Computed values

acetic acid attack in water that cleaves the Mo–O bond of a MoO2(OH)-OMoO2OH cluster used to model MoO3, 3 additional explicit water molecules, 1 M etchant, pathway in which the metal first binds the incoming group by ωB97M-V/C-PCM//B3LYP-D4 (remark: this method missed its lab check; rough, as its top isn't a saddle; B3LYP-D4 and ωB97M-V disagree, so the saddle may be misplaced; the metal has fewer neighbors than in many solids, so may react far more easily than its film; the metal may hold too few waters; ωB97M-V's barriers on metals are below measured ones; forms with a further bridge, which can be much lower, were left out) → Gibbs free energy barrier at 25 °C (largest rise from the reactants or any preceding minimum) 97.6 kJ/mol, log10(k_Eyring/s⁻¹) per bond at 25 °C with 1 mol/L etchant -4.3